Calculations on the 99Ru Mössbauer effect in trigonal O9 Ru2 Sc1 Sr3 [P-3m1] with r2SCAN yield a Ru isomer shift relative to Ru metal of -0.09 mm/s and an eQV_zz(Ru) of -0.03 mm/s.
With r2SCAN, we obtain for tetragonal Al4 Ba9 [I4/m] a nearest-neighbour bond length d(Ba–Al) of 3.51 angstrom.
Calculations on orthorhombic Cd2 Se3 Zn1 [Imm2] with r2SCAN+rVV10 yield an avg. Bader charge (Cd) of 0.81 e, an avg. Bader charge (Zn) of 0.84 e and an avg. Bader charge (Se) of -0.82 e.
Calculations on Ti3FeAs2 [P-4m2] with r2SCAN yield a density of states at the Fermi level of 0.70 per eV per atom.
With r2SCAN+U+rVV10, we obtain for trigonal Cl8 Cu1 Mn2 Rb1 [P-3] a depth of the other spin channel's band edge below the valence band maximum of 0.50 eV and an absolute difference between majority- and minority-spin CBM energies of 3.87 eV.
Calculations on tetragonal Cu1 F6 Hf1 [I4/mmm] with r2SCAN+U yield a magnitude of the Cu spin magnetic moment with spin-orbit coupling of 0.84 Bohr magnetons.
With r2SCAN, we obtain for LaCo2Cu [R3m] a density of states at the Fermi level of 0.67 per eV per atom.
Calculations on orthorhombic Hf1 Ni1 Pd1 Pt1 [Pmmm] with r2SCAN yield a density of states at the Fermi level of 0.11 per eV per atom.